| crystal | space group | system | method | remark | substitution energy [eV] |
|---|---|---|---|---|---|
| LuAl3O6 | R3 | Hg substituting for Al (site 1 of 3), 1 in 12 | GGA-PBEsol | doubtful | 8.78 |
| trigonal MgLaGa intermetallic | No. 157 | Sn substitutional on Mg, site fraction 1/9 | r²SCAN | - | -0.22 |
| CuSe2 | Pa-3 | Fe substituting for Cu, 1 in 8 | PET-OMat-S (machine-learned potential) | - | -0.70 |
| orthorhombic Si4C3Ge | No. 38 | As substitutional on Ge, site fraction 1/4 | PET-MAD-S 1.6 (machine-learned potential) | - | -0.63 |
| rhombohedral GaAlNP | No. 160 | Se substitutional on P, site fraction 1/7 | PBEsol+D3(BJ) | doubtful: it includes the strain energy of another functional's geometry | -0.34 |
| TaSiC2 | P63mc | P substituting for C (next to 4 Ta), 1 in 24 | r²SCAN | doubtful: it includes the strain energy of another functional's geometry | 0.87 |
| zinc-blende silicon carbide | - | B substitutional on Si, site fraction 1/27 | GGA-PBE | - | 2.40 |
| ThSbTe | P4/nmm | Y substituting for Th, 1 in 8 | GGA-PBEsol | - | -0.52 |
| trigonal CoPtNi intermetallic | No. 156 | Ir substitutional on Pt, site fraction 1/9 | GGA-PBE | doubtful | 0.17 |
| trigonal Zn3Hg3Se3Te2S | No. 157 | B substitutional on Zn, site fraction 1/9 | r²SCAN+SOC | doubtful: it includes the strain energy of another functional's geometry | 3.36 |
| hexagonal NbSnS2 (niobium tin sulfide) | No. 194 | Al substitutional on Sn, site fraction 1/8 | GGA-PBE | - | 0.38 |
| hexagonal WSeTe | No. 186 | Mo substitutional on W, -1.5% biaxial strain in the (0001) plane, 1/8 doping | r²SCAN+rVV10 | doubtful: it includes the strain energy of another functional's geometry | -0.57 |
| Cr3Si-type AlMo3 | - | Ru substitutional on Al, site fraction 1/8 | GGA-PBE | - | 1.73 |
| orthorhombic ordered NbW0.5Mo0.5S4 | No. 25 | Ta substitutional on Mo, site fraction 1/4 | PBE+D3(BJ) | - | -0.55 |
| Nb2W2MoS10 (niobium tungsten molybdenum sulfide) | - | As substitutional on S (site 4 of 5) in a sheet, site fraction 1/20 | MACE-MPA-0 (machine-learned potential) | - | 1.58 |
| trigonal ordered Ga0.5Al0.5N | No. 156 | Si substitutional on Al (site 2 of 3), site fraction 1/12 | GGA-PBEsol | - | 2.43 |